4H-silicon carbide, Co(Si) center, 4H polytype, charge 0, spin 1/2, on the hexagonal site of Si, about Cs symmetry, nucleus: Co with 4 C at 1.92 to 1.96 Å, part of the defect and with the most spin by DFT-HSE06 (remark: transition-metal guests' couplings missed their lab check; may be spin-contaminated; the orbital term is left out, and may be large) → one-third of the trace of the ⁵⁹Co hyperfine tensor -68.4 MHz, anisotropic ⁵⁹Co hyperfine parameter b (A∥ = a + 2b) 119 MHz
monoclinic gallium(III) oxide, Co(Ga) center, charge +1, spin 1/2, on the Ga site with 6 O at a mean 2.00 Å, about Cs symmetry, nucleus: Co with 6 O at 1.84 to 1.95 Å, part of the defect and with the most spin by PBEsol on HSE06 geometries (remark: transition-metal guests' couplings missed their lab check; the orbital term is left out, and may be large) → one-third of the trace of the ⁵⁹Co hyperfine tensor -99.9 MHz, anisotropic ⁵⁹Co hyperfine parameter b (A∥ = a + 2b) -124 MHz
diamond cubic silicon [Fd3̄m, cubic], C(Si)–Coᵢ complex, charge 0, spin 1/2, about C2v symmetry, nucleus: Co with 9 Si at 2.34 to 2.66 Å, part of the defect and with the most spin by r2SCAN on HSE06 geometries (remark: transition-metal guests' couplings missed their lab check; the orbital term is left out, and may be large; in a test radical the isotropic part was over 25% off the all-electron value) → one-third of the trace of the ⁵⁹Co hyperfine tensor -175 MHz, anisotropic ⁵⁹Co hyperfine parameter b (A∥ = a + 2b) -114 MHz
alpha-gallium nitride, Co(Ga) center, charge -1, spin 3/2, about C3v symmetry, nucleus: Co with 4 N at 2.02 to 2.03 Å, part of the defect and with the most spin by r2SCAN on HSE06 geometries (remark: transition-metal guests' couplings missed their lab check; the orbital term is left out, and may be large; in a test radical the isotropic part was over 25% off the all-electron value) → one-third of the trace of the ⁵⁹Co hyperfine tensor -96.9 MHz, anisotropic ⁵⁹Co hyperfine parameter b (A∥ = a + 2b) -2.40 MHz